Calculated properties

formula & case & theory & remark & result \\
\hline
cubic Y2O3 & N-on-O substitution neighboring a Hf-on-Y substitution, charge -1, spin 1/2, on the Y site with 6 O at a mean 2.28 Å, about C1 symmetry, nucleus: N with 1 Hf at 2.03 Å and 3 Y at 2.31 to 2.34 Å, part of the defect, 5.4 Å from the atom with the most spin & DD-PBE0 on HSE06 geometries & - & isotropic part of the nitrogen-14 hyperfine tensor 0.15 MHz; ¹⁴N dipolar HFCC A_dip (A∥ = A_iso + 2A_dip) 0.03 MHz; spin density integrated over the atom's Voronoi cell 0.000 electrons \\
initially bare Al(111), then modified (added Br: 3.6 per nm²) & recoil ejection of Br from the surface, kick along the outward normal to the Br atom, which has 1 Br-Al bond to the surface and is outermost, 0.83 nm² cell at 0 K & PBEsol on r2SCAN geometries & the same calculation in r2SCAN missed its lab check on differences between elements' cohesive energies & unrelaxed removal energy of neutral Br (all atoms fixed) 3.23 eV \\